First-principles data

Q: What does HSE06 ΔSCF on r2SCAN+rVV10 geometries give for an N atom (in C6H19HfInN3O2; bonded to 2 C and Hf; one of 2 alike) of the adsorbed product of the step In-O-H* + Hf(NMe2)4 → In-O-Hf(NMe2)3* + HNMe2 (earlier: InMe3 binds at O-H and loses Me as CH4, then H2O replaces the grafted group's Me with OH, releasing CH4 (twice)) on α-cristobalite SiO2(101) with 4.9 single silanols per nm² (coverage 0.61 per nm²) (remark: its lab check passed, but had no case like this; the product may have lower forms)?
A: The N 1s XPS peak position on a binding-energy scale zeroed at the adsorbate-free surface's vacuum level and calibrated with one measured line is 403.74 eV.

Task: estimate the PBEsol ΔSCF on r2SCAN+rVV10 geometries result for a surface N atom (bonded to H and 2 Si; 1.3 Å below the surface's top heavy atom; one of 9 alike) of β-Si3N4(0001) with 6.0 F and 6.0 NH per nm² (remark: its lab check passed, but had no case like this).
Answer: N 1s binding energy (referenced to the vacuum level, calibrated to one measured line) 403.31 eV and N 1s BE shift from the substrate signal 0.51 eV

Q: What does RPBE ΔSCF on r2SCAN+rVV10 geometries give for an N atom (bonded to 2 C and Zr; one of 2 alike) of intact adsorbed Zr(NMe2)4 on Mo(110)-(2×1)-O (θ = 1/2, 3-fold hollow sites) (at a coverage of 0.89/nm²) (remark: its lab check passed, but had no case like this; partly dissociated, with a bond stretched by over 18%; the hole is probably overscreened in this small cell)?
A: The N 1s binding energy (referenced to the Fermi level, calibrated to one measured line) is 398.03 eV.

Task: estimate the PBEsol ΔSCF on r2SCAN+rVV10 geometries result for an N atom (in C6H15HfN2; bonded to 2 C and Hf, and to Hf of the surface; N-C 1.47 to 1.49 Å, N-Hf 2.16 Å, N-surface Hf 2.49 Å) of the adsorbed product of the step O-Hf(NEtMe)3* → O-Hf(NEtMe)(NMeCHMe)* + HNEtMe (earlier: Hf(NEtMe)4 binds at O-H and loses NEtMe as HNEtMe) on (-111)-oriented monoclinic HfO2 after surface hydroxylation (2.3 × 10¹⁴ terminal and 2.3 × 10¹⁴ bridging OH groups/cm²) (at a coverage of 0.76/nm²) (remark: its lab check passed, but had no case like this; the product may have lower forms).
Answer: N 1s XPS peak position on a binding-energy scale zeroed at the adsorbate-free surface's vacuum level and calibrated with one measured line 403.40 eV

Task: estimate the r2SCAN ΔSCF on r2SCAN+rVV10 geometries result for a surface N atom (bonded to 2 H and Al, and to Al of the adsorbate; donating 2 H bonds to N; level with the adsorbate-free surface's top heavy atom) beside the adsorbed product of the step N-H* + AlMe2(OiPr) → N-AlMe(OiPr)* + CH4 on AlN(10-10), with one NH2 on each top Al and one H on each top N (coverage 1.08 per nm²) (remark: its lab check passed, but had no case like this; the product may have lower forms).
Answer: N 1s XPS peak position on a binding-energy scale zeroed at the adsorbate-free surface's vacuum level and calibrated with one measured line 402.67 eV, N 1s BE shift from the substrate signal 1.81 eV, N 1s initial-state shift vs. the substrate line 0.79 eV and relaxation contribution to the N 1s chemical shift with respect to the substrate peak 1.02 eV

Task: estimate the PBEsol ΔSCF on r2SCAN geometries result for the mean line of the regular N atoms inside the electrode in a stack of amorphous SiO2 capacitor with TiN(001) electrodes and 1.7 excess O atoms per nm² (remark: one small model of the interface).
Answer: N 1s binding energy relative to the Fermi level, calibrated to one measured line 397.44 eV

Q: What does PBEsol ΔSCF on r2SCAN+rVV10 geometries give for an N atom (in C6H18HfN3; bonded to 2 C and Hf) of the adsorbed product of the step Hf(NMe2)4 → Hf(NMe2)3* + NMe2* on clean Ir(111) surface (at a coverage of 0.98/nm²) (remark: its lab check passed, but had no case like this; the product may have lower forms; the hole is probably overscreened in this small cell)?
A: The N 1s binding energy (referenced to the Fermi level, calibrated to one measured line) is 398.13 eV.

Task: estimate the LAK ΔSCF on r2SCAN geometries result for an N atom (bonded to 5 Ti at 2.07 to 2.13 Å; 2.2 Å into the electrode from the electrode's outer plane) in a stack of monoclinic ZrO2(010) between TiN(001) electrodes with 5.5 more O per nm² (remark: atoms' shifts narrowly missed their lab check; one small model of the interface).
Answer: N 1s binding energy relative to the Fermi level, calibrated to one measured line 396.73 eV and N 1s binding energy shift relative to the average peak position in the electrode interior -0.39 eV

Task: estimate the r2SCAN ΔSCF on r2SCAN+rVV10 geometries result for an N atom (bonded to 3 C, and to Al of the surface) of intact adsorbed NMe3 on clean α-Al2O3(0001) (at a coverage of 0.73/nm²).
Answer: N 1s XPS peak position on a binding-energy scale zeroed at the adsorbate-free surface's vacuum level and calibrated with one measured line 406.02 eV

Task: estimate the HSE06 ΔSCF on r2SCAN+rVV10 geometries result for an N atom (in C9H24HfN3; bonded to 2 C and Hf; one of 3 alike) of the adsorbed product of the step O-H* + Hf(NEtMe)4 → O-Hf(NEtMe)3* + HNEtMe on Si(100)-(2×1), with one OH and one H on each dimer, and every OH on the same side of the row (coverage 0.85 per nm²) (remark: its lab check passed, but had no case like this; the product may have lower forms).
Answer: N 1s XPS peak position on a binding-energy scale zeroed at the adsorbate-free surface's vacuum level and calibrated with one measured line 402.50 eV

Q: What does PBEsol ΔSCF on r2SCAN+rVV10 geometries give for a surface N atom (bonded to 2 H and 2 Si; donating an H bond to N, donating an H bond to O; 2.1 Å below the adsorbate-free surface's top heavy atom) beside reacted hexafluoroacetylacetone (enol) (split into C5HF6O2 (with no bond to the surface) and H (on N)) on amorphous Si2N2O with 1.7 NH2, 3.4 OH and 3.4 NH per nm² (at a coverage of 0.85/nm²) (remark: its lab check passed, but had no case like this; one small patch, and a learned potential made the glass; the surface is metastable, as it has a lower form; other products may be lower)?
A: The N 1s XPS peak position on a binding-energy scale zeroed at the adsorbate-free surface's vacuum level and calibrated with one measured line is 404.04 eV and the N 1s BE shift from the substrate signal is 1.75 eV.

Task: estimate the RPBE ΔSCF on r2SCAN+rVV10 geometries result for a surface N atom (bonded to 5 Ti, and to Hf of the adsorbate; 0.2 Å above the adsorbate-free surface's top heavy atom) beside intact adsorbed HfBr4 on bare TiN(100) (coverage 0.86 per nm²) (remark: its lab check passed, but had no case like this).
Answer: N 1s binding energy (referenced to the Fermi level, calibrated to one measured line) 397.67 eV and N 1s BE shift from the substrate signal 0.45 eV

Q: What does PBEsol ΔSCF on r2SCAN+rVV10 geometries give for an N atom (in C6H18N3Sn; bonded to 2 C and Sn; N-C 1.45 Å, N-Sn 2.06 Å) of reacted Sn(NMe2)4 (split into C6H18N3Sn (on Ru) and C2H6N (on Ru)) on Ru(0001)-p(2×2)-O (θ = 1/4, hcp sites) (at a coverage of 0.99/nm²) (remark: its lab check passed, but had no case like this; other products may be lower)?
A: The N 1s binding energy (referenced to the Fermi level, calibrated to one measured line) is 397.80 eV.

Q: What does HSE06 ΔSCF on r2SCAN+rVV10 geometries give for an N atom (in C2H6N; bonded to 2 C, and to Ga of the surface) of the adsorbed product of the step SiMe3(NMe2) → SiMe3* + NMe2* on clean GaAs(110) (at a coverage of 0.74/nm²) (remark: its lab check passed, but had no case like this; the product may have lower forms)?
A: The N 1s XPS peak position on a binding-energy scale zeroed at the adsorbate-free surface's vacuum level and calibrated with one measured line is 402.04 eV.

Q: What does RPBE ΔSCF on r2SCAN+rVV10 geometries give for an N atom (bonded to 2 C and Zr) of intact adsorbed Zr(NMe2)4 on bare CoSi2(111), ending in a Si-Co-Si trilayer (coverage 0.91 per nm²) (remark: its lab check passed, but had no case like this; the hole is probably overscreened in this small cell)?
A: The N 1s binding energy (referenced to the Fermi level, calibrated to one measured line) is 398.07 eV.

Q: What does HSE06 ΔSCF on r2SCAN+rVV10 geometries give for an N atom (bonded to 2 C and Zr, and to Ga of the surface; N-C 1.47 Å, N-Zr 2.35 Å, N-surface Ga 2.16 Å) of intact adsorbed ZrCp(NMe2)3 on amorphous InGaZnO4 bearing 6.9 OH groups per square nanometer (at a coverage of 0.86/nm²) (remark: its lab check passed, but had no case like this; one small patch, and a learned potential made the glass; the surface is metastable, as it has a lower form; at best metastable, as a reacted form is lower)?
A: The N 1s XPS peak position on a binding-energy scale zeroed at the adsorbate-free surface's vacuum level and calibrated with one measured line is 403.22 eV.